Calculated properties

DFT-PBEsol run on Ca2CuAl3 [P63/mmc], (10-10) surface, 9.7 Å film finished: surface energy per unit area = 0.94 J m⁻²
PET-OMAD-S (machine-learned potential) run on tetragonal P1 Sb2 Y3 (100) surface [I4/mmm], 4.2 Å film finished: surface energy per unit area = 1.02 J m⁻²
r2SCAN+rVV10 run on LaFe3Ge2 [P63/mmc], neutral O interstitial, 36-atom cell finished: spin polarization P close to the Fermi level = -24.51 %, largest on-site spin moment = 2.826 μB
DFT-PBEsol run on monoclinic Ba2 Ca1 In2 Sb4 [C2/m] finished: computed energy band gap = 0.00 eV